DFT results

ωB97M-V/SMD//B3LYP-D4 with no outer waters predicts that aqueous [Ni(P2O7)(H2O)4]²⁻ (octahedral, triplet, ligand bound by 2 phosphoryl O; ligand, in any protonation state: pyrophosphate) has an ε_HOMO of -9.247 eV, a lowest unoccupied MO energy (orbital may be spatially diffuse) of 0.707 eV, a solvation energy ΔE_solv in implicit solvent of -1070.4 kJ mol⁻¹ and a dipole moment about the center of mass of 31.00 D.